First-principles data

r2SCAN molecular dynamics run on monolayer of MoS2, then modified (S replaced by 2 O: 2.9 per nm²), recoil ejection of SO2 from the surface, kick along the outward normal to the group SO2 as a whole with ligands that it shared with its neighbours, which has 1 S-O and 1 O-Mo bonds to the surface and whose S lies 0.87 Å below the highest atom, 1.40 nm² cell at 0 K, one trajectory after a recoil of 2.577 eV (remark: may be off, as the trajectory didn't conserve energy well) finished: E_kin,⊥(SO2) at t = 20.04 fs = 1.83 eV, E_kin,⊥(SO2) at t = 44.04 fs = 1.02 eV, E_kin,⊥(SO2) at t = 80.04 fs = 0.40 eV, E_kin,⊥(SO2) at t = 266.04 fs = 0.11 eV, E_kin,⊥(SO2) at t = 401.03 fs = 0.28 eV, E_kin,⊥(SO2) at t = 452.03 fs = 0.36 eV